Calculated properties

an antiparallel bilayer of SnSe2 on ZrSe2 in AbC AcB stacking, sites lettered from the bottom, anions in capitals, strained to a common lattice by rev-vdW-DF2 with spin-orbit coupling (remark: not checked against measurements) -> VB edge position at Γ relative to E_vac on the upper side -5.621 eV, fraction of the VBM state localized on layer 1 from the bottom 98 %, fraction of the VBM state localized on layer 2 from the bottom 2 %, E_CBM(M) − E_vac (top side) -5.409 eV, fraction of the CBM state localized on layer 1 from the bottom 3 %, fraction of the CBM state localized on layer 2 from the bottom 97 %
Si-terminated fluorite CoSi2(111) / C11b WSi2(110) junction, from bottom to top, 4:3 cell coincidence, strain no more than 2.3%, close-packed rows aligned by RPBE (remark: the same calculation in r2SCAN missed its lab check; an idealized interface) -> work of adhesion of WSi2 on CoSi2 2.02 J/m2
gas-phase reaction Rh(EtCp)(CO)2 → Rh(CO)2 + EtCp by a collision-limit estimate on ωB97M-V//PBE0-D3(BJ) with Lindemann falloff (remark: not checked against measurements; unsure, as CCSD(T) disagrees) -> log10 of the upper limit to the rate constant in s⁻¹ at 300 °C in 100 Pa of N2 -12.4
otherwise H-covered Si(001)-2×1, band of the Ge-H stretch of GeH bonded to Ge and two Si (one mode per cell) at the reacting site after the step SnH4(g) → SnH3* + H* (at the two atoms of one dimer (bare Ge and bare Ge)), 2.4 nm² cell by GGA-PBEsol (remark: not checked against measurements; the product may have lower forms; rough, from few k-points) -> IR band intensity per simulation cell (sum over both field directions parallel to the surface) 35 km/mol
gaseous GaF3(OMe2), name: (dimethyl ether)trifluorogallium by B2GP-PLYP-D3(BJ)//ωB97X-D3(BJ) (remark: not checked against measurements) -> ionisation energy (vertical) 12.41 eV, adiabatic ionisation energy (cation relaxes to weakly associated fragments) 10.82 eV, adiabatic electron affinity for forming the anion as weakly bound fragments 0.74 eV, VDE of the anion (dissociated into weakly bound fragments) 3.49 eV
perovskite BaTiO3 with 2 interstitial H and 1 Ba vacancy in 8 formula units, lowest arrangement found, stress-free, space group P1, pseudocubic axes a ≤ b ≤ c by r²SCAN+rVV10 (remark: this method missed its lab check; the cell is polar, so this may be a frozen ferroelectric's response) -> frequency of the a-polarised soft phonon 78 1/cm, soft-mode frequency along the b axis 274 1/cm, wavenumber of the soft transverse optical phonon polarised along c 274 1/cm, a-axis soft-mode contribution normalized to the a-axis ionic dielectric constant 0.48, relative weight of the soft mode in the phonon part of the permittivity (E ∥ b) 0.17, proportion of the ionic dielectric response along c arising from the soft phonon 0.20
H2S adsorbed on single-layer MoS2 without a substrate, molecular adsorption, coverage 0.72 nm⁻² by RPA+rSE@PBEsol//r²SCAN+rVV10 (remark: not checked against measurements) -> adsorption energy (negative if bound) -0.17 eV
the gas-phase dissociation Mo(NtBu)2Me → Mo(NtBu)2 + CH3 by r²SCAN-D4//ωB97X-D3(BJ) (remark: not checked against measurements; a ground state's spin is unsure) -> bond cleavage energy at 0 K 2.81 eV